Relaxed structures from a DFT study of Ga on Al's site next to Zn on Al's site in AlN (P63mc)

They can include metastable forms, forms that only their symmetry keeps from distorting, and reference structures, such as a clean host or a free molecule. Many lattices were held, and may come from another functional. Learned potentials proposed many of the starting structures, and made any amorphous part.

A supercell with the defect (78 Al, 1 Ga, 80 N and 1 Zn atoms, net moment 1 μB), relaxed in HSE06:
160
Lattice="-12.4285 0 0 6.2142 -5.3817 9.9579 -1.5536 13.4542 0" pbc="T T T"
Al -12.423 1.804 0.004
Al -9.32 1.796 0.003
Al -6.215 1.794 0.002
Al -3.113 1.806 0.005
Al -10.872 4.487 0.002
Al -7.768 4.485 0
Al -4.665 4.487 0
Al -1.554 4.487 0.001
Al -12.424 7.17 0.003
Al -9.321 7.176 0.001
Al -6.217 7.175 0.001
Al -3.109 7.173 0.003
Al -1.547 9.841 0.005
Al -10.873 9.865 0
Al -7.768 9.866 0.001
Al -4.665 9.857 0.003
Al -12.404 12.564 0.007
Al -9.318 12.555 0.003
Al -6.225 12.556 0.005
Ga -3.114 12.562 0.019
N -7.751 -0.898 1.901
N -4.675 -0.897 1.903
N -10.774 -0.838 1.887
N -9.309 1.811 1.901
N -6.214 1.795 1.901
N -3.117 1.813 1.903
N 0 1.799 1.905
N -10.87 4.482 1.902
N -7.764 4.489 1.9
N -4.668 4.485 1.899
N -1.554 4.484 1.901
N -9.318 7.173 1.901
N -6.216 7.175 1.901
N -3.119 7.156 1.901
N 0.012 7.154 1.902
N -1.552 9.746 1.887
N -10.871 9.863 1.903
N -7.767 9.864 1.903
N -4.664 9.864 1.904
N -1.648 -0.839 1.962
Zn -1.542 11.652 2.372
Al -10.864 0.912 2.487
Al -7.767 0.896 2.486
Al -4.66 0.898 2.489
Al -1.563 0.926 2.505
Al -9.314 3.594 2.49
Al -6.216 3.587 2.49
Al -3.113 3.599 2.49
Al 0.001 3.592 2.489
Al -10.867 6.272 2.491
Al -7.766 6.28 2.491
Al -4.668 6.273 2.49
Al -1.553 6.279 2.486
Al -9.32 8.967 2.49
Al -6.216 8.967 2.49
Al -3.114 8.953 2.487
Al 0.008 8.951 2.485
Al -10.858 11.662 2.486
Al -7.768 11.659 2.49
Al -4.685 11.656 2.505
N -9.312 -1.795 4.391
N -6.216 -1.795 4.392
N -3.125 -1.798 4.405
N -7.768 0.897 4.39
N -4.661 0.898 4.392
N -1.56 0.918 4.405
N 1.557 0.912 4.393
N -9.317 3.593 4.39
N -6.215 3.588 4.391
N -3.11 3.596 4.391
N 0 3.592 4.39
N -7.767 6.28 4.392
N -4.667 6.277 4.391
N -1.554 6.28 4.389
N 1.559 6.277 4.393
N -9.32 8.968 4.392
N -6.216 8.968 4.391
N -3.117 8.96 4.392
N 0.007 8.961 4.39
N -0.005 -1.791 4.579
Al -7.761 -0.896 4.98
Al -4.673 -0.895 4.985
Al -1.609 -0.863 4.984
Al 1.605 -0.864 4.982
Al -9.314 1.803 4.979
Al -6.216 1.794 4.978
Al -3.117 1.808 4.985
Al 0.001 1.802 4.984
Al -7.766 4.487 4.981
Al -4.665 4.486 4.98
Al -1.554 4.487 4.979
Al 1.556 4.483 4.978
Al -9.318 7.174 4.983
Al -6.216 7.175 4.981
Al -3.113 7.165 4.978
Al 0.004 7.166 4.976
Al -1.555 9.804 4.982
Al -7.767 9.866 4.978
Al -4.665 9.862 4.985
Al 1.555 9.865 4.977
N -6.212 -3.585 6.876
N -3.107 -3.589 6.883
N 0 -3.592 6.88
N 3.105 -3.587 6.876
N -7.768 -0.897 6.881
N -4.663 -0.895 6.883
N -1.559 -0.893 6.884
N 1.554 -0.894 6.879
N -6.214 1.792 6.878
N -3.11 1.797 6.883
N 0 1.796 6.883
N 3.108 1.793 6.879
N -7.766 4.482 6.88
N -4.661 4.484 6.878
N -1.554 4.484 6.879
N 1.553 4.481 6.875
N -9.319 7.174 6.886
N -6.213 7.176 6.88
N -3.107 7.174 6.877
N -0.001 7.175 6.875
Al -6.215 -1.793 7.472
Al -3.114 -1.797 7.472
Al -0.002 -1.793 7.465
Al 3.111 -1.796 7.47
Al -7.767 0.898 7.471
Al -4.662 0.899 7.472
Al -1.555 0.906 7.471
Al 1.553 0.905 7.471
Al -6.212 3.585 7.468
Al -3.108 3.591 7.472
Al 0 3.591 7.471
Al 3.107 3.589 7.468
Al -7.762 6.276 7.474
Al -4.66 6.277 7.468
Al -1.554 6.278 7.468
Al 1.551 6.275 7.461
Al -6.216 8.97 7.469
Al -3.113 8.965 7.472
Al 0.007 8.966 7.471
Al 3.109 8.975 7.462
N -4.66 -4.477 9.366
N -1.553 -4.485 9.37
N 1.554 -4.484 9.37
N 4.66 -4.434 9.353
N -6.212 -1.786 9.371
N -3.105 -1.792 9.368
N -0.001 -1.794 9.364
N 3.102 -1.785 9.367
N -4.657 0.896 9.369
N -1.554 0.896 9.369
N 1.551 0.897 9.367
N 4.661 0.899 9.371
N -6.204 3.578 9.364
N -3.105 3.587 9.371
N -0.004 3.584 9.37
N 3.102 3.584 9.365
N -7.727 6.255 9.373
N -4.649 6.275 9.363
N -1.557 6.278 9.366
N 1.513 6.255 9.352
